Simulation summary

| compound | case | functional | remark | result |
|---|---|---|---|---|
| a-InZnO (In:Zn = 1:2) | O atom (bonded to 1 In and 3 Zn; 2.64 Å from the defect) at an O vacancy holding one H (charge -1; as H on metal; the missing O was bonded to 4 Zn; nearest metals Zn at 1.7 Å, Zn at 1.8 Å, Zn at 2.3 Å, Zn at 3.2 Å and Zn at 3.4 Å) | LAK on r2SCAN geometries | such values missed their lab check; a learned potential made the glass; it may ionize in a larger cell; metals trap two of the electrons, and in HSE06 such forms are almost never as stable as charge +1; includes a lasting rearrangement of the glass | quadrupole coupling C_Q of ¹⁷O 3.73 MHz |
| In-Ga-Zn oxide (amorphous, 1:4:1 metal atomic ratio) | O atom (bonded to 1 In and 2 Ga at 1.81 to 2.08 Å), pristine structure from quench run 5 | LAK on r2SCAN geometries | such values missed their lab check; a learned potential made the glass | quadrupole coupling C_Q of ¹⁷O 4.85 MHz |
| amorphous In-Ga oxide (In:Ga = 2:1) | O atom (bonded to 2 In and 1 Ga; 3.37 Å from the defect) at an O vacancy holding one H (charge +1; as H on metal; the missing O was bonded to 4 In; nearest metals In at 2.2 Å, In at 2.2 Å, In at 2.5 Å, In at 2.6 Å and Ga at 3.6 Å) | DFT (r2SCAN) | such values missed their lab check; a learned potential made the glass | quadrupole coupling C_Q of ¹⁷O 5.23 MHz; field-gradient asymmetry η 0.32 |
| amorphous Ga-Zn oxide (Ga:Zn = 1:2) | O atom (bonded to 1 Ga and 3 Zn; 2.21 Å from the defect) at interstitial H (charge -1; as a hydroxyl; nearest metals Ga at 2.4 Å, Ga at 2.6 Å, Zn at 2.6 Å, Zn at 2.8 Å and Zn at 3.0 Å) | DFT (r2SCAN) | such values missed their lab check; a learned potential made the glass; metals trap two of the electrons, and in HSE06 such forms are almost never as stable as charge +1 | quadrupole coupling C_Q of ¹⁷O -2.55 MHz; field-gradient asymmetry η 0.76 |
| amorphous Ga-Zn oxide (Ga:Zn = 2:1) | O atom (bonded to 1 Ga and 2 Zn; 3.44 Å from the defect) at an O vacancy (charge 0; the missing O was bonded to 2 Ga and 1 Zn; nearest metals Ga at 1.6 Å, Zn at 1.8 Å, Ga at 2.3 Å, Ga at 2.5 Å and Zn at 3.4 Å) | DFT (r2SCAN) | such values missed their lab check; a learned potential made the glass | quadrupole coupling C_Q of ¹⁷O 4.54 MHz; field-gradient asymmetry η 0.79 |
| In-Ga-Zn oxide (amorphous, 4:1:1 metal atomic ratio) | O atom (bonded to 3 In and 1 Ga; to 3 In without the defect; 3.54 Å from the defect) at interstitial H (charge -1; as H on metal; nearest metals In at 1.8 Å, In at 3.1 Å, In at 3.4 Å, In at 3.5 Å and In at 3.5 Å) | HSE06 on r2SCAN geometries | such values missed their lab check; a learned potential made the glass; usually not the lowest form at this charge | quadrupole coupling C_Q of ¹⁷O 2.90 MHz |
| In-Ga-Zn oxide (amorphous, 3:1:1 metal atomic ratio) | O atom (bonded to 1 In and 2 Ga; 3.28 Å from the defect) at an O vacancy holding one H (charge -1; as H on metal; the missing O was bonded to 2 In, 1 Ga and 1 Zn; nearest metals Zn at 2.0 Å, Ga at 2.1 Å, In at 2.3 Å, In at 2.5 Å and In at 3.2 Å) | DFT (r2SCAN) | such values missed their lab check; a learned potential made the glass; it may ionize in a larger cell; metals trap two of the electrons, and in HSE06 such forms are almost never as stable as charge +1 | quadrupole coupling C_Q of ¹⁷O 5.22 MHz; field-gradient asymmetry η 0.61 |
| a-GaZnO (Ga:Zn = 5:1) | O atom (bonded to 3 Ga at 1.88 to 1.90 Å), pristine structure from quench run 3 | LAK on r2SCAN geometries | such values missed their lab check; a learned potential made the glass | quadrupole coupling C_Q of ¹⁷O 5.09 MHz |
| In-Ga-Zn oxide (amorphous, 3:1:2 metal atomic ratio) | O atom (bonded to 3 In and 1 Zn; 3.16 Å from the defect) at an O vacancy with one H 3.6 Å away (charge -1; as H on metal; the missing O was bonded to 3 In and 1 Ga; the metals nearest to the vacant site are Zn at 1.5 Å, Ga at 1.6 Å, In at 2.5 Å, Zn at 2.8 Å and Zn at 3.5 Å) | LAK on r2SCAN geometries | such values missed their lab check; a learned potential made the glass; it may ionize in a larger cell; metals trap two of the electrons, and in HSE06 such forms are almost never as stable as charge +1 | quadrupole coupling C_Q of ¹⁷O -1.96 MHz |
| a-InZnO (In:Zn = 5:1) | O atom (bonded to 3 In and 1 Zn; 3.97 Å from the defect) at an O vacancy holding one H (charge +1; as H on metal; the missing O was bonded to 4 In; nearest metals In at 2.1 Å, In at 2.2 Å, In at 2.2 Å, In at 2.4 Å and In at 3.8 Å) | LAK on r2SCAN geometries | such values missed their lab check; a learned potential made the glass; includes a lasting rearrangement of the glass | quadrupole coupling C_Q of ¹⁷O 2.89 MHz |
| amorphous Ga$_2$O$_3$ | O atom (bonded to 3 Ga; 3.19 Å from the defect) (the lower in coupling of 2 such) at interstitial H (charge -1; as a hydroxyl; nearest metals Ga at 2.4 Å, Ga at 2.5 Å, Ga at 2.6 Å, Ga at 2.6 Å and Ga at 2.9 Å) | HSE06 on r2SCAN geometries | such values missed their lab check; a learned potential made the glass; metals trap two of the electrons; includes a lasting rearrangement of the glass | quadrupole coupling C_Q of ¹⁷O 3.14 MHz |
| a-InGaO (In:Ga = 1:5) | O atom (bonded to 3 Ga; 3.17 Å from the defect) at an O vacancy holding one H (charge -1; as H on metal; the missing O was bonded to 3 Ga; nearest metals Ga at 1.9 Å, Ga at 2.1 Å, Ga at 2.2 Å, Ga at 3.2 Å and Ga at 3.3 Å) | DFT (r2SCAN) | such values missed their lab check; a learned potential made the glass; metals trap two of the electrons, and in HSE06 such forms are almost never as stable as charge +1 | quadrupole coupling C_Q of ¹⁷O 5.48 MHz; field-gradient asymmetry η 0.31 |